Simulation summary

Calculations on the reaction iPr-amd* → CH3CH(CH3)NCCH3* + CH3CH(CH3)N* on Al/Cu-terminated η2-CuAl(001) (axes b < c < a) (iPr-amd: N,N'-diisopropylacetamidinate) with r2SCAN+rVV10//rev-vdW-DF2 (remark: not checked against measurements) yield a reaction energy (each species adsorbed separately) of 0.15 eV.
With HISS, we obtain for an Al vacancy near the interface of pseudomorphic Al₀.₅Ga₀.₅N on GaN(0001) (6.0 Å into the Al0.5Ga0.5N from interface 2, the N face, (000-1), of GaN against Al0.5Ga0.5N, at a site bonded to 4 N, Fermi level at the VBM of GaN, against fcc Al) (remark: one site in one model; the defect moves or rebonds away from this site; a hybrid's energy for a metal is a doubtful reference; not checked against measurements) a formation energy (charge +2) of 8.48 eV.
With r2SCAN-D4/SMD//B3LYP-D4, we obtain for the aqueous cleavage of the Si-O bond of Si(C(CH3)3)(CH3)2-OSiH3 (a cluster model of a silylated oxide or low-k film) by HF (3 further explicit waters, etchant at 1 mol/L, direct path with no adduct) (remark: this method missed its lab check; the change with temperature is unreliable) a log10 of the Eyring rate per bond in s⁻¹ (80 °C, 1 mol/L of etchant) of -5.4.
Calculations on missing oxygen atom in amorphous In-Ga oxide with an In-to-Ga atomic ratio of 1:5 (S6 (180-atom structural model)) with HSE06 + transition-state theory with r2SCAN prefactors (remark: a learned potential made the glass; not checked against measurements; corrected for the glass's own relaxation) yield a log10 of the diffusivity's Arrhenius prefactor in cm²/s (charge +2, 100 to 400 °C) of -0.7.